Simulation summary

| crystal | symmetry | measured | method | result |
|---|---|---|---|---|
| SrFeO4 | I41/amd | - | r2SCAN+U | density 3.75 g/cm³; energy above competing phases 217 meV/atom |
| SrCaY2O5 | Cmcm | - | r²SCAN | density 4.82 g/cm³; energy above competing phases 25 meV/atom; cohesive energy 6.44 eV/atom |
| ordered FeGe0.5Si0.5 | P21 | - | r²SCAN | density 7.43 g/cm³; energy above competing phases 118 meV/atom; cohesive energy 4.52 eV/atom; states at Fermi level 0.38 per eV per atom |
| BaAl2Si2 | P4/nmm | - | r²SCAN | density 3.73 g/cm³; energy above competing phases 115 meV/atom; cohesive energy 3.97 eV/atom; states at Fermi level 0.35 per eV per atom |
| BiCmBr6 | P-31c | - | r2SCAN+rVV10 | density 5.47 g/cm³; energy above competing phases 27 meV/atom; cohesive energy 3.36 eV/atom |
| RbK2ScF6 | P21/c | - | r²SCAN | density 2.97 g/cm³; energy above competing phases 19 meV/atom; cohesive energy 4.72 eV/atom |
| TlMnF3 | Pm-3m | density 6.79 g/cm³ (cubic perovskite) | r2SCAN+U | density 6.88 g/cm³; energy above competing phases -25 meV/atom |
| Li2ZnB2O5 | P1 | - | r²SCAN | density 3.10 g/cm³; energy above competing phases 18 meV/atom; cohesive energy 5.48 eV/atom |